Al₂PtEu (No. 63)
functional: PBEsol
computed band gap: 0.00 eV

SnSi₅C₆ (No. 115)
functional: GFN1-xTB (tight binding)
lowest optical phonon at the zone centre (negative if imaginary): 109.5 cm⁻¹